First-principles data

r²SCAN run on potassium silver sulfide K2Ag4S3 (C2/m) finished: stiffness matrix element C46 = -1.0 GPa
r²SCAN run on Fe2Pd5Zn intermetallic (Pbam) finished: Fe-3d N(E_F) per eV per Fe atom = 0.85, Pd-4d N(E_F) per eV per Pd atom = 0.15, Zn-3d N(E_F) per eV per Zn atom = 0.004
r²SCAN+U+rVV10 run on rubidium lithium chromium chloride RbLiCrCl6 (C2) finished: electron density-of-states effective mass = 2.1 m_e, N_C (300 K) = 7.5e+19 cm⁻³, separation between the lowest conduction band and the next one of the same spin = 2.25 eV, separation between E_c↑ and E_c↓ = 2.56 eV, m_h* = 6.0 m_e, DOS effective mass m*_DOS (holes) = 4.8 m_e
r²SCAN run on HfNiPdPt intermetallic (Pmmm) finished: interband ε_2 at 3 eV = 26, interband ε_2 at 5 eV = 8.7
r²SCAN run on ordered YIn1.5Ga1.5 (Pmmm) finished: shortest In–Ga bond length = 3.08 Å, shortest Y–Ga bond length = 3.08 Å, first-neighbor distance r(In–In) = 3.11 Å
r²SCAN run on Co2HfIn intermetallic (Fm-3m) finished: electron occupation of the 3d subshell per cobalt atom = 7.8, mean energy of the filled cobalt 3d states measured from the Fermi level = -2.23 eV, electron occupation of the 5d subshell per hafnium atom = 3.3, mean energy of the filled hafnium 5d states measured from the Fermi level = -2.63 eV, electron occupation of the 5s subshell per indium atom = 1.1, mean energy of the filled indium 5s states measured from the Fermi level = -7.00 eV
r²SCAN run on Ta2NbPd8 (C2/m) finished: Drude plasma frequency = 2.58 eV, v_F,rms = 2.56 ×10⁵ m/s, figure of merit ρ_0λ = 21.8 ×10⁻¹⁶ Ω m², ω_p,min = 1.96 eV, max. plasma freq. = 3.18 eV, ρλ product along the best axis = 14.1 ×10⁻¹⁶ Ω m²
r²SCAN run on MoB2O6 (C2) finished: stiffness matrix element C11 = 134 GPa, stiffness matrix element C12 = 13.4 GPa, stiffness matrix element C13 = 40.5 GPa, stiffness matrix element C22 = 172 GPa, stiffness matrix element C23 = 4.1 GPa, stiffness matrix element C33 = 133 GPa
r²SCAN run on Ti2MnFe intermetallic (Fm-3m) finished: Ti-3d N(E_F) per eV per Ti atom = 0.81, Mn-3d N(E_F) per eV per Mn atom = 1.24, Fe-3d N(E_F) per eV per Fe atom = 0.55
r²SCAN run on nickel chromium sulfide NiCr11S16 (P-1) finished: stiffness matrix element C45 = -2.6 GPa, stiffness matrix element C46 = -0.6 GPa, stiffness matrix element C56 = -1.4 GPa
r²SCAN+rVV10 run on LaInSn2Cl8 (P-1) finished: electron occupation of the 5d subshell per lanthanum atom = 1.5, electron occupation of the 4f subshell per lanthanum atom = 0.2, La 4f-band center vs. VBM (occupied states) = -2.30 eV, electron occupation of the 5s subshell per indium atom = 1.9, In 5s-band center vs. VBM (occupied states) = -1.85 eV, electron occupation of the 5p subshell per indium atom = 0.7
r²SCAN run on yttrium tantalum nitride YTaN2 (Pnma) finished: mean Bader effective charge Q_B of Y = 1.88 e, mean Bader effective charge Q_B of Ta = 1.77 e, mean Bader effective charge Q_B of N = -1.83 e